First-principles data

Calculations on a neutral aluminum-on-platinum antisite defect (AlPt) (site 2 of 3) in Sr₂Pt₄CuAl₃ (P4̄m2) (30-atom supercell) with r2SCAN+SOC yield a DOS near EF (about ±0.4 eV) of 0.405 states/eV per atom.
Calculations on Ca₂Pd₂Cu (Fdd2) with GGA-PBEsol yield a formation enthalpy of -0.52 eV/atom.
Calculations on an InAlTe₃(001) slab (P2₁/c) (11.1 Å thick layer) with DFT-LDA (remark: doubtful: it includes the strain energy of another functional's geometry) yield a surface energy per unit area of 0.39 J/m^2.
Calculations on NbW₃S₆Se₂ (Imm2) with rev-vdW-DF2 (remark: doubtful) yield a DOS near EF (about ±0.4 eV) of 0.280 states/eV per atom.
Calculations on ordered InSbSe₀.₇₅S₀.₂₅ (Cm) with r2SCAN+D3(BJ) yield an effective mass of electrons of 0.41 mₑ.
Calculations on Au3Sn2Bi (P21/m) with HSE yield a theoretical band-gap energy of 0.00 eV.
With DD-RSH-CAM, we obtain for ordered BaHf₀.₅Zr₀.₅Sn₂O₇ (C2) a theoretical band-gap energy of 5.49 eV.
With HSE, we obtain for the (100) surface of LaRhPdGa2 (P4/nmm) (4.3 Å film) (remark: doubtful: it includes the strain energy of another functional's geometry) a surface energy per unit area of 1.12 J/m^2.
With r²SCAN, we obtain for a V₃W₃Mo₂(100) slab (Immm) (4.6 Å thick layer) a workfunction of 4.21 eV.
With r²SCAN, we obtain for lead at the indium position (PbIn) in InGeI₃ (Cmcm) (1 out of 6) a unit-cell edge length a of 4.409 Å, a unit-cell edge length b of 14.59 Å, a c-axis length of 11.47 Å, an average distance from the impurity site to the 8 nearest atoms of 3.514 Å and a volumetric strain based on volume per atom of -0.451 %.
Calculations on Li₂AgVS₃Se (Cm) with TASK yield an effective mass of electrons of 3.29 mₑ.
With HSE, we obtain for an YPdAs(112̄0) slab (P6₃mc) (6.4 Å thick layer) (remark: doubtful: this k-mesh is coarse for a metal) an electron affinity (EA) of 3.85 eV.
With SevenNet-l3i5 (machine-learned potential), we obtain for an Ag₃Cu(110) slab (P4/mmm) (4.0 Å thick layer) a surface energy per unit area of 0.94 J/m^2.
With GGA-PBEsol, we obtain for a CeCoSb₂(100) slab (P4/nmm) (4.3 Å thick layer) an average distance from each atom to its closest neighbor of 2.414 Å, a film thickness measured between the outermost atomic centers of 3.448 Å and a minimum interatomic distance of 2.106 Å.
Calculations on a PbMn₂O₆(112̄0) slab (P3̄1m) (9.8 Å thick layer) with HSE12s (remark: not the ground state) yield a magnetic moment of 0.55 Bohr magnetons per atom.
Calculations on a Ca₂Cu₂Sn(010) slab (C2/c) (11.2 Å thick layer) with r²SCAN yield a workfunction of 3.25 eV.
With r²SCAN, we obtain for the (100) surface plane of CrAs₂ (chromium diarsenide) (C2/m) (3.8 Å thick layer) a magnetic moment of 0.87 Bohr magnetons per atom.
Calculations on iron at the cobalt position (FeCo) in NbCoAl₅ (P4/mmm) (1 out of 4) with r2SCAN+rVV10 yield an energy of substitution of 0.70 eV.
With r2SCAN+D3(BJ), we obtain for a neutral H interstitial in Sn2Ge3SiN8 (R3m) (28-atom cell, from the pure elements) an energy of formation of 1.72 eV.
With r²SCAN, we obtain for selenium at the tellurium position (SeTe) (site 1 of 2) in Sc₅BiTe₄ (C2/m) (1 out of 12) a unit-cell edge length a of 7.218 Å, a unit-cell edge length b of 20.83 Å, a c-axis length of 4.160 Å, an average distance from the impurity site to the 6 nearest atoms of 2.647 Å and a volumetric strain based on volume per atom of -1.199 %.
Calculations on nitrogen at the carbon position (NC) in Mn₂ZnC (P6₃/mmc) (with 12.5% nitrogen) with DFT-LDA yield a DOS near EF (about ±0.4 eV) of 0.559 states/eV per atom, a degree of spin polarisation around EF of -7.77 %, a total spin magnetic moment of the cell of 31.85 μ_B and a largest single-site spin moment (m_max) of 2.194 μ_B.
With r²SCAN, we obtain for the (100) surface of La2SbTe3 (P4/nmm) (6.6 Å film) a workfunction of 4.18 eV.
With GGA-PBEsol, we obtain for a neutral missing lanthanum atom (VLa) in LaAu₂Ge₂ (P4/nmm) (40-atom supercell, referenced to the pure elements) an energy of formation of 4.28 eV.
Calculations on Au substituting for Pd (site 2 of 4) in Pd9AgBi2 (P4/mmm) (1 in 18) with HSE (remark: doubtful: it includes the strain energy of another functional's geometry) yield an energy of substitution of 0.35 eV.
With HISS, we obtain for Cu₃SbTe₄ (I4̄2m) a DOS near EF (about ±0.2 eV) of 0.067 states/eV per atom.
With GAM, we obtain for MgGa2GeO6 (C2/c) (remark: doubtful: it includes the strain energy of another functional's geometry) a formation enthalpy of -1.71 eV/atom.
With rMS-RPBEl, we obtain for VWIr₂ (P4/mmm) a DOS near EF (about ±0.4 eV) of 0.768 states/eV per atom.
Calculations on Au₅Cu (P4/mmm) with r²SCAN yield a unit-cell edge length a of 2.881 Å, a c-axis length of 11.95 Å, a crystallographic density Dx of 17.55 g cm⁻³, an average distance from each atom to its closest neighbor of 2.780 Å and a minimum interatomic distance of 2.678 Å.
Calculations on Zr₆GaBi₂ (P6̄2m) with HSE12s yield a volume of 22.6 Å3/atom.
With N12, we obtain for a BaCaNi(010) slab (P2₁/m) (6.2 Å thick layer) a workfunction of 2.15 eV.
With MACE-MPA-0 (machine-learned potential), we obtain for a neutral cadmium-on-zinc antisite defect (CdZn) (site 2 of 2) in Mg₃CdZn₂S₆ (Cm) (36-atom supercell, referenced to the pure elements) an energy of formation of 0.34 eV.
Calculations on Sc₆MnBi₂ (P6̄2m) with SevenNet-l3i5 (machine-learned potential) yield a compression modulus of 62 GPa.